Calculated properties

a single Mo adatom on Cu(100) with Zr in a quarter of its top layer was studied in transition-state theory on r2SCAN+rVV10 (remark: not checked against measurements; the adatom is metastable, as it's lower once it enters or rearranges the surface; functionals disagree on its spin; the added element's arrangement is assumed; the prefactor is assumed, and may be tenfold off; only a scale, as the barrier is under 3 kT), where its adatom-surface atom exchange rate per path at 25 °C equals 6.2e+12 s⁻¹, its adatom-surface atom exchange rate per path at 100 °C equals 7.8e+12 s⁻¹, its adatom-surface atom exchange rate per path at 250 °C equals 1.1e+13 s⁻¹ and its adatom-surface atom exchange rate per path at 400 °C equals 1.4e+13 s⁻¹.